Computed values

Task: estimate the hybrid DFT (HSE06) result for ordered Mg$_{0.5}$Zn$_{0.5}$S$_{0.25}$Se$_{0.75}$ in Fmm2, no. 42 (1:1 superlattice).
Answer: average distance from Mg to its 4 nearest neighbors 2.528 Å

Q: What does hybrid DFT (HSE06) give for ordered Mg$_{0.5}$Zn$_{0.5}$SnSb$_2$ in P222$_1$, no. 17 (2:2 superlattice)?
A: The average distance from Mg to its 4 nearest neighbors is 2.794 Å.